With HSE06, we obtain for a freestanding sheet of ReNbS2Te2 (remark: doubtful) an ionization energy of 4.75 eV.

Calculations on a freestanding sheet of TiSnS4 with BLYP yield an ionization energy of 6.18 eV.

With HSE06@PBE, we obtain for a sheet of Sb8Se6Te5S (+1% biaxial strain in its plane) (remark: doubtful) an ionization energy of 4.75 eV.

Calculations on a sheet of GeSc2SeTe3 with rSCAN (remark: doubtful) yield an ionization energy of 5.34 eV.